- RhPtCa2O6 (#14): r2SCAN theoretical smallest valence-to-conduction band separation at the same k-point 0.49 eV
- RaIBr (#129): r2SCAN+rVV10 volume per atom 40.3 Å³ per atom
- MgCu2S2 (#72): HSEsol theoretical band gap 1.41 eV
- Mn2TiO5 (Cc): r2SCAN+U net spin moment 1.00 μ_B/atom
- Hf2NiAs2 (P63/mmc): r2SCAN heat of formation -0.97 eV/atom
- Sr3SCl4 (#156): HSE06 theoretical band gap 5.02 eV
- RhAuCs2O4 (#38): r2SCAN heat of formation -0.97 eV/atom
- La2GeBr2 (#166): vdW-DF-cx exfoliation energy normalised by in-plane area 12.8 meV/Å²
- Hf12SeS2 (#148): r2SCAN volume per atom 21.1 Å³ per atom
- B1 NaCl: PBE0 net spin moment 0.00 μ_B/atom
- V2TlO5 (#59): r2SCAN net spin moment 0.00 μ_B/atom
- Pd3SrO4 (#223): r2SCAN net spin moment 0.00 μ_B/atom
- orthorhombic Co2Si: r2SCAN unsigned degree of spin polarisation at E_F 29 %
- AuKSb (#63): r2SCAN volume per atom 32.6 Å³ per atom
- BiLaOSe2 (#129): r2SCAN mass density 6.84 g/cc, energy above the convex hull of competing phases -5 meV per atom, energy of cohesion 4.74 eV/atom
- AlScB2O6 (#15): r2SCAN net spin moment 0.00 μ_B/atom